Computed values

PET-OMat-S (machine-learned potential) run on orthorhombic GeHf3O8 (Cmmm) finished: mean atomic volume = 10.6 Å^3/atom
LDA run on monoclinic AsB4P2Sb (Cm) (remark: doubtful) finished: conduction-band effective mass = 0.30 m0
PBEsol run on trigonal CoFe3Pd2 (P3m1), on the lattice of Fe3CoMn2 (remark: doubtful) finished: net magnetic moment μ = 0.40 μB per atom
PBEsol run on monoclinic Si4Ti3W (Pm) finished: mean atomic volume = 14.3 Å^3/atom
rev-vdW-DF2 run on h-BN (P63/mmc), -1.2% uniaxial strain along [11-20] finished: cell length a = 2.509 angstrom, unit-cell edge length c = 6.579 angstrom, mass per unit volume = 2.315 g/cc, mean distance to the closest neighbouring atom = 1.440 angstrom, shortest bond length from B to its first coordination sphere = 1.440 angstrom, maximum first-shell B–neighbour separation r_max = 1.450 angstrom [expt.: unstrained BN (graphite-like, P63/mmc): density = 2.25 g/cm³ (crystal specific gravity); unstrained BN (hexagonal, P63/mmc): a = 2.502, c = 6.617 Å]
r2SCAN run on Ni3Cu3Sn2 (Pm), -1% uniaxial strain along [100] finished: DOS within ~0.2 eV of EF = 0.463 states/eV per atom, energy relative to the unstrained structure = 0.477 meV/atom, uniaxial stress σ (positive in tension) = -1.191 GPa
PBE+D3(BJ) run on rhombohedral C5Si4Sn (R3m) finished: directional harmonic mean hole mass ⟨1/mh*⟩⁻¹ = 0.589 m0
PBEsol run on orthorhombic As2GaIn2P (Immm), at 4 GPa finished: DOS within ~0.2 eV of EF = 0.503 states/eV per atom